{"formula": "interstitial H near the interface of Si₃N₄ on the polar faces of GaN", "case": "site in GaN, distance to interface 1 = 2.3 Å, GaN(0001) of Ga polarity next to Si₃N₄, q = +1: bound to 1 N, q = -1: bound to 2 Ga", "xc": "DFT-HSE06", "remark": "one site in one model; this method missed its lab check", "+1/-1 trap level above the GaN valence band edge [eV]": 2.82, "E_CBM(GaN) − ε(+1/-1) [eV]": 0.39, "E(+1/-1) − E_V, with E_V of amorphous Si₃N₄ [eV]": 2.28, "E_C − E_t (+1/-1, a-Si₃N₄) [eV]": 2.17}
{"formula": "Nb₄N₃", "sg": "I4/mmm", "case": "niobium-site tin, lowest-energy inequivalent site", "xc": "DFT-r2SCAN", "Sn Bader charge [e]": 0.71, "magnetic moment on the Sn atom [μ_B]": 0, "defect relaxation volume [Å3]": 4.6, "minimum Sn-N distance [Å]": 2.28}
{"formula": "InGaZnO4", "sg": "P2/m", "case": "N on O's site next to interstitial H, with its cations ordered, on the O site with 2 Ga + 2 Zn neighbours at a mean 2.03 Å, net spin 1 μB at charge +3 and 0 μB at charge +2, in a metastable form at charge +2", "xc": "r2SCAN + one-dimensional multiphonon theory with HSE06 coupling", "remark": "one charge is never the lowest (negative U); the pair isn't bound at some charges; one charge would lose its carrier to a band; from an extrapolated curve; other routes probably dominate; depends on where the coupling is taken; such values missed their lab check badly, and real capture can be far faster", "direct multiphonon electron capture cross-section at 300 K, charge state +3 [cm²]": 1.6e-15}
{"formula": "(100) surface of molybdenum, initially bare, with 1.3 fluorine atoms added per square nanometer", "case": "recoil ejection of MoF from the surface, collective kick of the MoF unit (shared ligands in) along the surface normal, outward, 9 Mo–Mo and 1 F–Mo bonds to the surface, Mo at −1.69 Å relative to the highest atom, 0.79 nm² cell, 0 K, one 7.926 eV trajectory", "xc": "r2SCAN molecular dynamics", "perpendicular kinetic energy E_⊥ of MoF at 167.04 fs [eV]": 0.73, "perpendicular kinetic energy E_⊥ of MoF at 219.34 fs [eV]": 0.42}
{"formula": "NbSi₂", "sg": "P6₂22", "case": "silicon-site antimony, chemical potentials bounded by the elemental phases or spontaneous vacancy formation, competing compounds not considered", "xc": "DFT-r2SCAN", "remark": "not checked against measurements", "solution energy of Sb under Nb-rich conditions, relative to bulk Sb [eV]": 0.71, "solution energy of Sb under Si-rich conditions, relative to bulk Sb [eV]": 1.51}
{"formula": "polar orthorhombic HfO₂", "sg": "Pca2₁", "case": "hafnium-site indium, μ_tot(q = +1) = 2 μB, μ_tot(q = 0) = 1 μB", "xc": "DFT-r2SCAN", "remark": "the same atoms are lower as another defect; one charge would lose its carrier to a band; such values missed their lab check", "effective vibrational energy ħΩ of the charge +1 state along the +1/0 configuration coordinate [meV]": 21, "relaxation energy in charge state 0, from the equilibrium geometry of charge state +1 [eV]": 0.79, "Huang–Rhys factor on the q = 0 potential energy surface, starting from the q = +1 structure": 21, "effective vibrational energy ħΩ of the charge 0 state along the +1/0 configuration coordinate [meV]": 29, "full width at half maximum of the emission band at 0 K for electron capture at charge +1 [eV]": 0.41}
{"formula": "NiAl", "sg": "Pm3̄m", "case": "aluminum-site niobium, chemical potentials bounded by the elemental phases or spontaneous vacancy formation, competing compounds not considered", "xc": "RPBE on r2SCAN geometries", "remark": "not checked against measurements", "solution energy of Nb under Ni-rich conditions, relative to bulk Nb [eV]": 0.12, "solution energy of Nb under Al-rich conditions, relative to bulk Nb [eV]": 1.16}
{"formula": "4H-SiC", "case": "complex of silicon-site magnesium and silicon-site phosphorus, 4H polytype, charge +1, spin 1, on the quasi-cubic site of Si and the quasi-cubic site of Si, about C1 symmetry, nucleus: C with 4 Si at 1.88 to 1.90 Å, 2.88 Å from the atom with the most spin", "xc": "DFT-HSE06", "A_iso(¹³C) [MHz]": 6.12, "¹³C anisotropic hyperfine parameter b (A∥ = a + 2b) [MHz]": 4.15, "spin density integrated over the atom's Voronoi cell [electrons]": 0.073, "atomic s spin population ρ_s (PAW sphere) [electrons]": 0.003, "N_p↑ − N_p↓ in the atom's PAW sphere [electrons]": 0.045}
{"formula": "Ru(0001)-(1×1)-H with H in all fcc hollows", "case": "surface Ru atom (bonded to 4 H and 9 Ru, and to Si of the adsorbate; 0.3 Å above the adsorbate-free surface's top heavy atom; one of 2 alike) beside intact adsorbed SiH2(NEt2)2, coverage = 0.63/nm2", "xc": "PBEsol ΔSCF on r2SCAN+rVV10 geometries", "remark": "its lab check passed, but had no case like this; at best metastable, as a reacted form is lower", "Ru 3d5/2 core-level binding energy relative to E_F (calibrated against one experimental peak) [eV]": 279.92, "Ru 3d5/2 chemical shift referenced to the substrate's own Ru 3d5/2 line [eV]": -0.07}
{"formula": "near-interface V_Al in a pseudomorphic Al₀.₂₅Ga₀.₇₅N/GaN(0001) heterostructure", "case": "1.6 Å deep on the Al₀.₂₅Ga₀.₇₅N side of interface 1 with Ga-polar (0001) GaN, 4 N neighbours", "xc": "DFT-HSE06", "remark": "one site in one model; a metastable level; the defect moves or rebonds away from this site; this method missed its lab check; includes rebonding", "defect transition level above the valence band of GaN for charge +3 → +2, without lattice relaxation after the transition [eV]": 2.10, "relaxation energy after the vertical transition from charge +3 to +2 [eV]": 1.14, "defect transition level above the valence band of GaN for charge +2 → +3, without lattice relaxation after the transition [eV]": -0.24, "relaxation energy after the vertical transition from charge +2 to +3 [eV]": 1.20, "ΔQ between the relaxed geometries of charge states +3 and +2 [amu^½ Å]": 10.2}
{"formula": "gallium in place of an ruthenium atom in amorphous Ru₅₀Ti₅₀", "case": "arithmetic mean over sites", "xc": "RPBE on r2SCAN geometries", "remark": "not checked against measurements; a learned potential made the glass", "substitutional energy with respect to bulk gallium and bulk ruthenium [eV]": -0.36}
{"formula": "fluorinated α-Al₂O₃(0001) with 10.2 F/nm²", "case": "reaction Al* + DME(g) → Al(DME)* (DME = 1,2-dimethoxyethane) at a top Al atom (originally bonded to 3 F and 3 O), reconstructed surface, 1.37 nm² cell", "xc": "HSE06-D3(BJ)//r2SCAN+rVV10", "remark": "not checked against measurements; a state may be metastable; the surface has many rebuilt forms, and lower ones may exist", "energy of reaction for ligand uptake [eV]": -2.33}
{"formula": "isolated F adatom on Rh(111)", "xc": "transition-state theory on r2SCAN+rVV10 with PBEsol's prefactor", "remark": "this method missed its lab check on barriers; the slab's magnetism may be an artefact", "adatom hop rate per path along the easy diffusion direction at 25 °C [s⁻¹]": 1.7e+10, "adatom hop rate per path along the easy diffusion direction at 100 °C [s⁻¹]": 5.8e+10, "adatom hop rate per path along the easy diffusion direction at 250 °C [s⁻¹]": 2.3e+11}
{"formula": "amorphous oxide with a metal composition of In:Ga:Zn = 4:1:1", "case": "Zn atom (bonded to 5 O; 3.37 Å from the defect) at interstitial H (charge +1; as a hydroxyl; nearest metals Zn at 2.5 Å, In at 2.6 Å, In at 2.6 Å, In at 3.3 Å and Zn at 3.4 Å)", "xc": "LAK on r2SCAN geometries", "remark": "such values missed their lab check; a learned potential made the glass; the sign means little, as η is near 1", "C_Q(⁶⁷Zn) [MHz]": 6.5}
{"formula": "(0001) surface of β-Si₃N₄ bearing 6.0 NH₂ and 6.0 NH per square nanometer", "case": "band of the C-C stretch of C bonded to three C and Ru (mixed with the antisymmetric deformation of CH3 bonded to C; one mode per cell) at the reacting site after the step Ru(dmbd)(CO)3 → Ru(dmbd)(CO)2* + CO (dmbd = 2,3-dimethylbutadiene), 1.5 nm² per periodic cell", "xc": "rev-vdW-DF2", "remark": "not checked against measurements; the product may have lower forms", "I_IR per cell (E ⊥ surface) [km/mol]": 0.0}
{"formula": "wurtzite ZnO", "sg": "P6₃mc", "case": "complex of oxygen-site nitrogen and a native zinc interstitial, ground-state configuration in each charge state", "xc": "DD-r2SCAN", "remark": "not checked against measurements", "relaxation volume ΔV_rel of the +2 charge state, Fermi energy at the valence band edge [Å3]": 16.3, "defect relaxation volume in charge state +2 at E_F = E_CBM [Å3]": 21.2, "strain derivative of the defect formation energy, dE_f/dε, for biaxial tension in the (001) plane, q = +2, E_F at the VBM [meV/%]": -217, "strain derivative of the defect formation energy for uniaxial stress along [100] (tensile strain positive), charge state +2, E_F at the VBM, minimum over defect orientations [meV/%]": -72, "formation energy change per unit tensile strain under [100] uniaxial stress, highest value over orientations, q = +2, E_F at the valence band maximum [meV/%]": -51}